Calculated properties

HSE06 hybrid DFT predicts that monoclinic FeZrBr<sub>6</sub> (iron zirconium bromide) (space group #12) has a calculated HOMO-LUMO gap of 3.320 eV and a maximum local spin moment of 3.700 μ_B.
HSE06 hybrid DFT predicts that Zn2SnSiAs4 (space group I-42m) has an enthalpy of formation of -0.26 eV/atom.
r2SCAN meta-GGA gives the N<sub>i</sub><sup>×</sup> defect in tetragonal Co<sub>2</sub>NiAl<sub>3</sub> intermetallic (space group #123) (24-atom cell, from the pure elements) a formation energy E<sub>f</sub> of 1.74 eV.
r2SCAN meta-GGA predicts that the V<sub>Sr</sub><sup>×</sup> defect in orthorhombic SrIrIn<sub>6</sub> intermetallic (space group #51) (32-atom cell) has a mean outward displacement of first-shell atoms from the defect site of -0.070 Å and a displacement d<sub>max</sub> of the most displaced host atom of 0.116 Å.
WC predicts that orthorhombic VMoGe<sub>4</sub> (vanadium molybdenum germanide) (space group #65) has a density of electronic states g(E) within roughly 0.4 eV on either side of the Fermi level of 0.398 states/eV per atom.
GGA-PBEsol predicts that a neutral O vacancy (site 2 of 2) in ScCrO3 (space group Pnma) (40-atom cell, from the pure elements) (remark: not the ground state) has a formation energy E<sub>f</sub> of 5.30 eV.
r2SCAN meta-GGA gives a (0 0 1) slab of orthorhombic LaZr<sub>2</sub>Sn intermetallic (space group #63) (8.8 Å film) a density of electronic states g(E) within roughly 0.2 eV on either side of the Fermi level of 1.290 states/eV per atom.
r2SCAN meta-GGA predicts that monoclinic Se<sub>3</sub>Sn<sub>3</sub>Te (space group #11) has a shortest interatomic distance of 2.735 Å.
r2SCAN meta-GGA gives a (1 0 0) slab of tetragonal KNa<sub>2</sub>VSe<sub>4</sub> (potassium sodium vanadium selenide) (space group #121) (7.5 Å film) an ionisation energy of 5.91 eV.
HISS predicts that a sheet of CaPS3 (space group R-3) (4 layers) has a calculated VBM–CBM gap of 4.39 eV.
HSE06 hybrid DFT predicts that hexagonal SrNiO3 (space group P63/mmc) has an enthalpy of formation of -1.73 eV/atom.
GGA-PBEsol gives a film, in (100) orientation, of Pd<sub>2</sub>Au<sub>2</sub>Bi intermetallic (about 14 Å thick (on the ordered crystal's own axes), with Ag for the outermost Au) a WF of 4.52 eV.
SevenNet-l3i5 (machine-learned potential) predicts that a neutral Ag vacancy in Mg2Au9Ag (space group P4/mmm) (48-atom cell, from the pure elements) has a formation energy E<sub>f</sub> of 0.54 eV.
HSE06 hybrid DFT predicts that a neutral O interstitial in Rh3Zn (space group I4/mmm) (32-atom cell) has a density of electronic states g(E) within roughly 0.4 eV on either side of the Fermi level of 0.501 states/eV per atom.
GGA-PBEsol gives the Se<sub>O</sub> defect in pyrite-type O<sub>2</sub>Pb (1 in 16) a substitution energy of 2.75 eV.
r2SCAN meta-GGA predicts that monoclinic Ni<sub>2</sub>Cu<sub>3</sub>Al<sub>5</sub> intermetallic (space group #8) has a volume of 13.2 Å^3/atom.
HSE06 hybrid DFT predicts that a (1 0 0) slab of orthorhombic Sc<sub>2</sub>Pt<sub>2</sub>Ga intermetallic (space group #71) (8.5 Å film) has a WF of 4.16 eV.
GGA-PBEsol predicts that hexagonal TiCo<sub>6</sub>Si<sub>6</sub> (titanium cobalt silicide) (space group #191) has a magnetic moment of 0.04 μB/atom.
SevenNet-0 (machine-learned potential) gives monoclinic CoGe<sub>4</sub>NbNi<sub>3</sub>W<sub>3</sub> (space group #6) a volume of 13.9 Å^3/atom.
GGA-PBEsol gives the Sr<sub>Tl</sub><sup>×</sup> defect (site 2 of 2) in rhombohedral BaSrTl<sub>2</sub>I<sub>6</sub> (barium strontium thallium iodide) (space group #146) (30-atom cell, from the pure elements) a formation energy E<sub>f</sub> of -1.11 eV.
r2SCAN meta-GGA predicts that a neutral Au vacancy in InAuCuBi (space group P3m1) (36-atom cell) has a density of electronic states g(E) within roughly 0.4 eV on either side of the Fermi level of 0.366 states/eV per atom.
HSE06+D3 gives orthorhombic SSeW (space group #58) an energy at which optical absorption first reaches 10 per micrometre of 2.464 eV, a reflectivity at 589 nm of 33.03 %, an index of refraction at 589 nm of 3.703, an extinction coefficient at 589 nm of 0.001, an index of refraction at 193 nm of 2.657 and an extinction coefficient at 193 nm of 1.948.
PET-MAD-S 1.6 (machine-learned potential) predicts that a (0 0 1) slab of monoclinic CsZnBr<sub>3</sub> (cesium zinc bromide) (space group #12) (5.8 Å film) has a surface energy γ of 0.08 J m-2.
GGA-PBEsol gives monoclinic C<sub>2</sub>N<sub>4</sub>Nb<sub>3</sub>Ti<sub>3</sub> (space group #6) an a of 4.324 Å, a lattice parameter b of 4.318 Å and a unit-cell parameter c of 6.853 Å.
PET-OMat-S (machine-learned potential) predicts that a (1 1 0) slab of orthorhombic La<sub>2</sub>RhSn<sub>4</sub> intermetallic (space group #38) (6.5 Å film) has a surface energy γ of 0.69 J m-2.
MS0 gives tetragonal CLaSi<sub>2</sub>W<sub>2</sub> (space group #123) a density of electronic states g(E) within roughly 0.4 eV on either side of the Fermi level of 0.427 states/eV per atom.
r2SCAN meta-GGA gives the Zr<sub>Bi</sub> defect (site 1 of 2) in orthorhombic Ca<sub>2</sub>Bi<sub>2</sub>O<sub>7</sub> (calcium bismuth oxide) (space group #74) (1 in 8) an a of 7.637 Å, a lattice parameter b of 10.65 Å, a unit-cell parameter c of 7.627 Å, an average distance from the dopant site to its 6 nearest neighbors of 2.096 Å and a volume change per atom of -0.214 %.
PBEsol+U gives the Pb<sub>B</sub> defect in tetragonal BCuO<sub>2</sub> (space group #122) (1 in 10) a total magnetization of the cell of 1 μ_B and a maximum local spin moment of 0.372 μ_B.
r2SCAN meta-GGA predicts that hexagonal Mg<sub>14</sub>NbBi intermetallic (space group #187) has an a of 6.338 Å and a unit-cell parameter c of 10.21 Å.
GGA-PBEsol predicts that the Mn<sub>In</sub> defect in CsCl-type InRh (1 in 16) has a density of electronic states g(E) within roughly 0.4 eV on either side of the Fermi level of 0.472 states/eV per atom, a degree of spin polarisation around E<sub>F</sub> of -0.12 %, a total magnetization of the cell of 4.64 μ_B and a maximum local spin moment of 3.927 μ_B.
r2SCAN meta-GGA predicts that As substituting for Ga in Mo2Ga2C (space group P63/mmc) (1 in 16) has an a of 3.063 Å, a unit-cell parameter c of 17.82 Å, an average distance from the dopant site to its 10 nearest neighbors of 2.871 Å and a volume change per atom of 0.416 %.
r2SCAN meta-GGA gives Nb3Bi (space group Pm-3n) a volume of 19.2 Å^3/atom.